DFT results

InWO4 in P-1 by DFT-r2SCAN → net magnetization 0.00 μ_B/atom